Simulation summary

HSE06 gives ordered TlAgHg$_{0.5}$Zn$_{1.5}$As$_{2}$Se$_{6}$ in P1 a calculated band gap E$_{g}$ of 2.2 eV.

DD-RSH-CAM with spin-orbit coupling gives NaBi3S5 in C2/m a calculated band gap E$_{g}$ of 1.1 eV.